Compound  Space group  System  Theory  Remark  Calculated energy band gap [eV]  observed
GeCl₄  #121  -  HSE06+D3  -  5.86  -
TlAsF₆  #148  -  GW (G0W0 from PBEsol)  -  8.68  -
MgTiAu2  P63/mmc  on the lattice of MgScAu2  HSE  -  0.00  -
BaZn₅  #191  -  HSE  -  0.00  -
Mo₂TiTe₆  #148  -  LDA+SOC  -  0.00  -
Hf₂CN  #59  -  HISS  -  0.00  -
NiC₂N₂SeS  #8  ε_[010] = +3%, uniaxial  PBEsol+DMFT  -  2.62  -
Mn₃Ni₂  #123  -  optB88-vdW+SOC  doubtful  0.00  -
Ba₂MgAgAu₄Zn₄  #12  -  HSE  -  0.00  -
ZrTiPd  #129  +1.6% (001) biaxial strain  HSE  -  0.00  -
3R-YCuO₂  -  -  GW (G0W0 from r2SCAN)  -  3.66  YCuO2 (phase not stated): optical gap 3.5 eV
BeZn3Te2S2  C2  -  r²SCAN  -  2.50  -
Ba2TaO4  I4/mmm  at 4 GPa  HSE  -  0.00  -
Ti₂WAl₃  #65  -  rev-vdW-DF2  -  0.00  -
KRbO2  Imm2  -  LDA  -  2.01  -
La2Ag3Zn  Cm  -  HSE  -  0.00  -
Au₂NiGa  #123  -  GGA-PBEsol  -  0.00  -
wurtzite MgSe  -  -0.75% (112̄0) biaxial strain  BEEF-vdW  -  2.70  unstrained MgSe (zinc blende, F-43m): band gap 4.05 eV (300 K)
TaW₂MoAs₄  #38  -  HSE12s  -  0.00  -
BaSbSi  #187  -  sX-LDA  -  0.00  -
Nb₂Fe  #164  -  GGA-PBEsol  -  0.00  -
ordered Si₀.₄₃₇₅Ge₀.₅₆₂₅  #156  ε_[0001] = +1.6%, uniaxial  GGA-PBEsol  doubtful: the gap is so narrow that the bands may be crossed or inverted  0.02  -
CaZnSi₂N₄  #82  -  HSE  -  4.03  -
YLuO2H2  P-4m2  -  LDA  -  3.24  -